{"formula": "zircon-type ZrSiO4", "case": "fluorine interstitial defect (F_i)", "xc": "DFT-HSE06", "remark": "this charge state isn't settled", "distance between F and its nearest neighbor Si in the +2 charge state [angstrom]": 1.62}